First-principles data

BaSrGe3 (space group Cmcm, no. 63) was studied in r2SCAN+D3(BJ)-ATM, where its cell volume per atom equals 28.1 Å³ per atom. Within GFN1-xTB (tight binding), ZrW2MoS8 (space group Cm) (remark: doubtful: it relaxed to a cell whose proportions differ from the given one's by over 8%) is found to have a mean density of states in a window of roughly ±0.4 eV centred on E_F of 0.350 states/eV per atom. a BaScAu(100) slab (space group P4/nmm, no. 129) (7.2 Å thick film) was studied in r2SCAN+D3(BJ)-ATM, where its mean density of states in a window of roughly ±0.2 eV centred on E_F equals 1.581 states/eV per atom. Within PBEsol+D3, MgZn2N2 (space group P-3m1, no. 164) is found to have a calculated bandgap energy of 0.37 eV. Within PET-OMat-S (machine-learned potential), the (110) surface of BaAu2 (space group I41/amd) (7.8 Å film) is found to have a surface energy of 0.38 J m⁻². Hf2V2C3 (space group C2/m, no. 12) was studied in HSE, where its calculated bandgap energy equals 0.00 eV. Pd7Au6Sn3 (space group P4/mmm, no. 123) was studied in TASK, where its mean density of states in a window of roughly ±0.4 eV centred on E_F equals 0.329 states/eV per atom. Within GGA-PBEsol, BaMnFeP2 (space group I-4m2) is found to have a net spin moment of 0.20 μ_B/atom. Br_Se (next to 3 Ag and 1 Cr) in SrAgCrSe3 (space group P21/m, no. 11) (16.7% Br doping) was studied in GGA-PBEsol, where its total spin magnetic moment of the cell equals 7 Bohr magnetons and its largest atomic spin magnetic moment equals 3.228 Bohr magnetons. an AgSnBi(100) slab (space group I4mm, no. 107) (6.7 Å thick film) was studied in r²SCAN (remark: doubtful: it includes the strain energy of another functional's geometry), where its surface energy equals 0.39 J m⁻². Within GGA-PBEsol, a Mn2Zr2CGe2(100) slab (space group I4/mmm, no. 139) (9.5 Å thick film) is found to have a surface energy of 2.11 J m⁻². In_Cd (site 1 of 2) in ordered Mg0.25Cd0.75Te (space group I-42m, no. 121) (1-in-12 replacement) was studied in r2SCAN+rVV10 (remark: doubtful), where its total spin magnetic moment of the cell equals 0.499 Bohr magnetons and its largest atomic spin magnetic moment equals 0.130 Bohr magnetons.